{"compound": "Ge2Bi2Te5", "system": "sheet", "method": "revTPSS", "VBM depth below vacuum [eV]": 5.08}
{"compound": "germanium monosulfide", "space_group": "Imma", "system": "1.5 GPa", "method": "r2SCAN+D3(BJ)", "unit-cell parameter a [Å]": 3.405, "b-axis lattice constant [Å]": 4.056, "cell length c [Å]": 14.20, "theoretical density [g/cm³]": 3.547, "mean distance to the closest neighbouring atom [Å]": 2.227, "shortest Ge–neighbor distance in the first coordination shell [Å]": 2.227, "experiment": "GeS (amorphous) at ambient pressure: density 3.31 g/cm³ (red-brown form, specific gravity)"}
{"compound": "ZnCd2Sb2", "space_group": "P3m1", "system": "lattice parameters set to Mg2ZnSb2 values", "method": "PET-MAD-S 1.6 (machine-learned potential)", "C44 [GPa]": 11.60, "polycrystalline Poisson's ratio ν (Hill average)": 0.389, "longitudinal sound speed in the polycrystalline material [km/s]": 3.329, "polycrystalline transverse sound velocity [km/s]": 1.421, "Debye temperature from elastic wave velocities [K]": 164.2}
{"compound": "MoCoAs2", "space_group": "P63/mmc", "method": "MACE-MPA-0 (machine-learned potential)", "heat of formation [eV per atom]": -0.27}